First-principles data

Within r2SCAN meta-GGA, MgNiGe (space group Pnma) is found to have an rms displacement of Ge along the a axis at 298 K of 0.083 angstrom, a r.m.s. amplitude of vibration of germanium parallel to the b axis at 298 K of 0.074 angstrom and an rms vibrational amplitude of germanium in the c direction at 298 K of 0.091 angstrom.
Within r2SCAN meta-GGA, BiInO3 (space group Pnma) is found to have an ε_inf of 5.71, an ε_ion of 56.3, a refractive index n of 2.39, a birefringence δ of 0.047, an optical reflectivity at photon energies below Eg of 0.168 and an electronic dipole polarizability of 10.0 Å³ per formula unit.
Within r2SCAN meta-GGA, CaSnIrO6 (space group P-31c) is found to have a maximum phonon frequency of 704 cm^-1, a ⟨ωph⟩ of 366 cm^-1, a Debye temperature from the mean lattice vibrational frequency of 702 K, a maximum phonon gap width Δω_max of 73 cm^-1, a zero-point energy correction of 68.0 meV/atom and an isochoric specific heat capacity (298 K) of 0.379 J/g·K.
N-type carriers in Sr4SnS5 (space group I4) was studied in HSE06 + SOC, where its largest ratio of power factor to scattering time at 300 K with a thermopower of at least 100 μV/K in magnitude equals 31 ×10¹⁰ W/(m K² s).
ZnTe (space group Cmcm) was studied in r2SCAN + SOC (remark: The undoped crystal's own electrons and holes change the coefficient by 10 μV/K or more up to 10²¹ per cm³ at 300 K, up to 10²¹ at 600 K and up to 10²¹ at 900 K, and the second set's often at heavier doping and lower temperature too. Those values hang on the overlap, and on giving electrons and holes the same relaxation time. r2SCAN can close a real gap), where its intrinsic Scc(300 K) equals 11 uV/K, its intrinsic Scc(600 K) equals 21 uV/K and its intrinsic Scc(900 K) equals 27 uV/K.
InVF4 (space group C2/c) was studied in r2SCAN+U, where its one-dimensional rms displacement of In atoms at 0 K equals 0.053 angstrom, its one-dimensional rms displacement of V atoms at 0 K equals 0.040 angstrom and its one-dimensional rms displacement of F atoms at 0 K equals 0.068 angstrom.
P-type carriers in Sr2PN3 (space group Cmce) was studied in r2SCAN + SOC, where its S (600 K, doping 1e+18 cm⁻³) equals 655 uV/K, its S (600 K, doping 1e+19 cm⁻³) equals 458 uV/K, its S (600 K, doping 1e+20 cm⁻³) equals 268 uV/K and its S (600 K, doping 1e+21 cm⁻³) equals 110 uV/K.
Cu4SnP10 (space group R3m) was studied in r2SCAN meta-GGA, where its a-axis CTE at 300 K equals 9.1 10⁻⁶/K, its αb (300 K) equals 9.1 10⁻⁶/K and its linear thermal expansion coefficient along the c axis at 300 K equals 10.5 10⁻⁶/K.
alpha-rhombohedral B was studied in r2SCAN meta-GGA, where its phonon free energy Fph(50 K) equals 133 meV/atom, its phonon free energy Fph(100 K) equals 133 meV/atom, its phonon free energy Fph(200 K) equals 131 meV/atom, its phonon free energy Fph(298 K) equals 128 meV/atom, its phonon free energy Fph(600 K) equals 94 meV/atom and its phonon free energy Fph(1000 K) equals 3 meV/atom.
stannite Ag2CdSnSe4 was studied in HSE06 + SOC, where its relaxation-time-normalized electrical conductivity of the undoped crystal parallel to the a axis at 600 K equals 0.0054 ×10¹⁸ per Ω m s, its relaxation-time-normalized electrical conductivity of the undoped crystal parallel to the a axis at 900 K equals 0.090 ×10¹⁸ per Ω m s, its ratio of c-axis electrical conductivity to relaxation time at 600 K without doping equals 0.0049 ×10¹⁸ per Ω m s and its ratio of c-axis electrical conductivity to relaxation time at 900 K without doping equals 0.083 ×10¹⁸ per Ω m s.
Ag2SnGeS4 (space group Pmn21) was studied in r2SCAN meta-GGA, where its mean static relative permittivity εs equals 14.9, its mean polar phonon frequency equals 28 meV and its mean phonon frequency equals 21 meV.
CaMgO2 (space group Pmmn) was studied in r2SCAN meta-GGA, where its rms displacement of Ca along the a axis at 298 K equals 0.066 angstrom, its r.m.s. amplitude of vibration of calcium parallel to the b axis at 298 K equals 0.064 angstrom, its rms vibrational amplitude of calcium in the c direction at 298 K equals 0.068 angstrom, its rms displacement of Mg along the a axis at 298 K equals 0.071 angstrom, its r.m.s. amplitude of vibration of magnesium parallel to the b axis at 298 K equals 0.097 angstrom and its rms vibrational amplitude of magnesium in the c direction at 298 K equals 0.068 angstrom.
La3AgSiSe7 (space group P63) (at 600 K) was studied in r2SCAN meta-GGA, where its phononic part of the thermal conductivity equals 0.82 W/m-K, its lattice thermal conductivity κ_pure of isotopically pure material equals 0.82 W/m-K, its κL at 100 nm grain size equals 0.71 W/m-K, its lattice contribution to the thermal diffusivity equals 0.52 mm²/s, its constant-volume heat capacity equals 1.56 MJ/(m³ K) and its mode-heat-capacity-weighted average anharmonic linewidth as a percentage of frequency equals 4.2.
CaCoF6 (space group R-3) was studied in r2SCAN+U, where its phonon free energy Fph(50 K) equals 57 meV/atom, its phonon free energy Fph(100 K) equals 55 meV/atom, its phonon free energy Fph(200 K) equals 43 meV/atom, its phonon free energy Fph(298 K) equals 22 meV/atom, its phonon free energy Fph(600 K) equals -78 meV/atom and its phonon free energy Fph(1000 K) equals -267 meV/atom.
Within r2SCAN meta-GGA, CsRu2As2 (space group I4/mmm) is found to have a bulk resistivity at room temperature of 32 μΩ cm.
Within r2SCAN + SOC, n-type carriers in SrMg2As2 (space group P-3m1) is found to have a S (300 K, doping 1e+18 cm⁻³) of -536 uV/K, a S (300 K, doping 1e+19 cm⁻³) of -339 uV/K, a S (300 K, doping 1e+20 cm⁻³) of -155 uV/K and a S (300 K, doping 1e+21 cm⁻³) of -38 uV/K.